Simulation summary

r2SCAN run on La3SnO3 in P-1, Se substituting for O (site 3 of 3), 1 in 12 (remark: doubtful) finished: average DOS within approximately ±0.4 eV of the Fermi level = 0.213 states/eV per atom
PBEsol run on YSc7 in Fm-3m, No. 225 finished: average DOS within approximately ±0.4 eV of the Fermi level = 1.762 states/eV per atom
LAK run on TiTa2Mo3 in P4/mmm, No. 123 finished: average DOS within approximately ±0.4 eV of the Fermi level = 1.096 states/eV per atom
HSEsol run on La2Pd4Ga3Al in P-4m2 finished: average DOS within approximately ±0.4 eV of the Fermi level = 0.562 states/eV per atom
rev-vdW-DF2 run on La2Ni3IrSn4 in P-4m2, No. 115, neutral V_{La}, 30-atom host supercell finished: average DOS within approximately ±0.4 eV of the Fermi level = 0.670 states/eV per atom
HSEsol run on HfTaGe in I4/mmm, No. 139 finished: average DOS within approximately ±0.4 eV of the Fermi level = 0.334 states/eV per atom
r2SCAN run on La3YGa4 in P4/mmm, No. 123, neutral La_{Y}, 32-atom host supercell finished: average DOS within approximately ±0.4 eV of the Fermi level = 0.542 states/eV per atom
SG4 run on La2Au3AgSi4 in P-4m2, No. 115, Pd_{Au} (5-fold site), substitution level 1/12 finished: average DOS within approximately ±0.4 eV of the Fermi level = 0.344 states/eV per atom